r²SCAN predicts that Sr3MnN3 (space group P63/m) ((0001) biaxial strain, ε = -0.5%) has a density of states N(E) averaged over approximately E_F ± 0.4 eV of 0.409 states/eV per atom, a maximum local spin moment of 1.411 Bohr magnetons, an energy difference ΔE with respect to the unstrained lattice of 0.423 meV per atom and an average in-plane stress (tensile positive) of -0.378 GPa. AM05 gives FeTe (space group Cmcm) a density of states N(E) averaged over approximately E_F ± 0.4 eV of 1.377 states/eV per atom and a maximum local spin moment of 1.753 Bohr magnetons. In experiments on FeTe (P4/nmm), the ordered moment is 2.3 μB (for Fe, approximate). r2SCAN+rVV10 gives YbFe2Ge2 (space group I4/mmm) ((110)-layered antiferromagnetic order) a density of states N(E) averaged over approximately E_F ± 0.4 eV of 2.518 states/eV per atom, a maximum local spin moment of 2.600 Bohr magnetons and a ΔE relative to the FM-initialized calculation of 81.36 meV per Fe atom. AM05 predicts that Y5HfN6 (space group C2/m) (under 10 GPa pressure) has a density of states N(E) averaged over approximately E_F ± 0.4 eV of 0.118 states/eV per atom. PBEsol gives Nb3Mo2Ru (space group Cmmm) ((001) biaxial strain, ε = -1.5%) a density of states N(E) averaged over approximately E_F ± 0.4 eV of 0.573 states/eV per atom, an energy difference ΔE with respect to the unstrained lattice of 11.69 meV per atom and an average in-plane stress (tensile positive) of -7.377 GPa. PBEsol predicts that Fe3Cu5 (space group P2/m) (under 16 GPa pressure) (remark: doubtful) has a density of states N(E) averaged over approximately E_F ± 0.4 eV of 0.862 states/eV per atom and a maximum local spin moment of 2.422 Bohr magnetons. r²SCAN predicts that Nb4Si4BiSb3 (space group I4mm) has a density of states N(E) averaged over approximately E_F ± 0.4 eV of 0.216 states/eV per atom. r2SCAN+rVV10 predicts that Sc3Hf2TaCo6 (space group Cmmm) (at the lattice parameters of Sc3Hf2TaIr6) has a density of states N(E) averaged over approximately E_F ± 0.4 eV of 0.441 states/eV per atom, a spin polarization near E_F of 46.35 % and a maximum local spin moment of 1.368 Bohr magnetons. r²SCAN gives Cr2NiCu (space group P4/mmm) a density of states N(E) averaged over approximately E_F ± 0.4 eV of 1.038 states/eV per atom and a maximum local spin moment of 2.762 Bohr magnetons. vdW-DF2 gives Hf4CoNi3Si4 (space group Pmm2) a density of states N(E) averaged over approximately E_F ± 0.4 eV of 0.522 states/eV per atom. mBEEF gives FeCu3C6N6 (space group P-31m) (at the lattice parameters of FeAg3C6N6) a density of states N(E) averaged over approximately E_F ± 0.4 eV of 0.354 states/eV per atom, a spin polarization near E_F of -78.92 % and a maximum local spin moment of 0.367 Bohr magnetons. r²SCAN predicts that Ca2In (space group Pnma) ((001) biaxial strain, ε = +1%) has a density of states N(E) averaged over approximately E_F ± 0.4 eV of 0.733 states/eV per atom, an energy difference ΔE with respect to the unstrained lattice of 1.043 meV per atom and an average in-plane stress (tensile positive) of 0.596 GPa. PBEsol predicts that Mg3NbIr4 (space group Cmmm) has a density of states N(E) averaged over approximately E_F ± 0.4 eV of 0.289 states/eV per atom and an energy relative to the P4/mmm ordering of 9.874 meV per atom. LDA predicts that TaW3SSe7 (space group P3m1) has a density of states N(E) averaged over approximately E_F ± 0.4 eV of 0.214 states/eV per atom. TASK predicts that Ta3Nb4C2N5 (space group R3m) (under 8 GPa pressure) has a density of states N(E) averaged over approximately E_F ± 0.4 eV of 0.339 states/eV per atom. HSE06 predicts that In5AlP3Sb3 (space group Amm2) (under uniaxial strain of +2.4% in the [010] direction) has a density of states N(E) averaged over approximately E_F ± 0.4 eV of 0.301 states/eV per atom, an energy difference ΔE with respect to the unstrained lattice of 4.784 meV per atom and a σ_uniaxial (tensile > 0) of 2.655 GPa. TM gives CrCo2 (space group Pnma) (at the lattice parameters of CrRh2) (remark: doubtful: the cells may be in different spin or electronic states, so their differences needn't come from the stated change) a density of states N(E) averaged over approximately E_F ± 0.4 eV of 1.291 states/eV per atom. r²SCAN predicts that Zr6FeCd5 (space group Immm) (under 2 GPa pressure) has a density of states N(E) averaged over approximately E_F ± 0.4 eV of 0.675 states/eV per atom. r²SCAN predicts that HfWSi2C4 (space group P3m1) (P3m1 order with 40% unlike pairs) has a density of states N(E) averaged over approximately E_F ± 0.4 eV of 0.315 states/eV per atom and an E − E(P3m1 order, 20% unlike pairs) of 81.06 meV per atom. r²SCAN gives Zr3TaSi4C8 (space group P1) a density of states N(E) averaged over approximately E_F ± 0.4 eV of 0.183 states/eV per atom. HISS predicts that TiCo6Ge6 (space group P6/mmm) has a density of states N(E) averaged over approximately E_F ± 0.4 eV of 0.250 states/eV per atom. r2SCAN+rVV10 gives Ni5In2 (space group Cccm) a density of states N(E) averaged over approximately E_F ± 0.4 eV of 0.934 states/eV per atom. PBEsol gives CoAg2Cu3Sn6 (space group P3m1) a density of states N(E) averaged over approximately E_F ± 0.4 eV of 0.433 states/eV per atom. PBEsol predicts that FeRuCu2O8 (space group I-4) has a density of states N(E) averaged over approximately E_F ± 0.4 eV of 0.447 states/eV per atom, a spin polarization near E_F of 20.45 % and a maximum local spin moment of 0.750 Bohr magnetons. LDA gives Y3PS2 (space group C2/m) (ordered, space group Immm) a density of states N(E) averaged over approximately E_F ± 0.4 eV of 0.377 states/eV per atom. LDA gives MnV2S2Se2 (space group C2/m) (120° spin spiral) a density of states N(E) averaged over approximately E_F ± 0.4 eV of 0.942 states/eV per atom, a maximum local spin moment of 1.677 Bohr magnetons and an E − E(FM start) of 63.45 meV per Mn atom. PBEsol gives Sr2Ca2Ga3GeN4 (space group Pm) (at the lattice parameters of Sr2Ca2Si3GeN4) a density of states N(E) averaged over approximately E_F ± 0.4 eV of 0.180 states/eV per atom. PBEsol predicts that CuCoSnSe4 (space group Imma) has a density of states N(E) averaged over approximately E_F ± 0.4 eV of 0.385 states/eV per atom. r²SCAN predicts that MgCdCu3Sn (space group P63mc) has a density of states N(E) averaged over approximately E_F ± 0.4 eV of 0.215 states/eV per atom. PBEsol gives HfZr5N6 (space group P-62m) a density of states N(E) averaged over approximately E_F ± 0.4 eV of 0.576 states/eV per atom, a Hill shear modulus of 76.19 GPa, a Young's modulus E in the Hill approximation of 205.3 GPa, a single-crystal elastic constant C11 of 301.3 GPa, a single-crystal elastic constant C12 of 224.2 GPa and a single-crystal elastic constant C13 of 125.0 GPa. r2SCAN+rVV10 predicts that Sn2In2Te5 (space group P3m1) (P3m1 ordering, 36% unlike pairs) has a density of states N(E) averaged over approximately E_F ± 0.4 eV of 0.297 states/eV per atom and an E − E(P-3m1 order, 29% unlike pairs) of -2.202 meV per atom. PBEsol+SOC predicts that MnSiN2 (space group R-3m) (remark: not the ground state) has a density of states N(E) averaged over approximately E_F ± 0.4 eV of 0.440 states/eV per atom, a maximum local spin moment of 2.616 Bohr magnetons and a largest single-atom μ_orb (magnitude) of 0.014 Bohr magnetons.